Simulation summary

a free-standing (-111) film of 6 cation layers cut from monoclinic (P21/c) ZrO2 (bare, doped with 1 Ta for Zr and 1 N for O per 44 Å² cell, dopants in the outermost cation layer) was studied in r²SCAN+rVV10 (remark: this method missed its lab check), where its E_seg, energy with the dopant at the segregated site minus that with it at the film center equals -0.388 eV per Ta.